Computed values

| crystal | system | theory | remark | out-of-plane IR intensity per cell [km/mol] |
|---|---|---|---|---|
| alpha-cristobalite SiO₂ (101) surface carrying 4.9 × 10¹⁴ single silanols/cm² | band of the C-C stretch of CH3 bonded to C (mixed with the antisymmetric N-C stretch of CH2 bonded to C and N; rock of CH3 bonded to C; one mode per cell) at the reacting site after the step O-SiMe3* + SiH2(NEt2)2 → O-SiH2(NEt2)* + SiMe3(NEt2) (earlier: SiMe3(NMe2) binds at O-H and loses NMe2 as HNMe2), 1.6 nm² cell | DFT (PBEsol) | not checked against measurements; the product may have lower forms | 0.0 |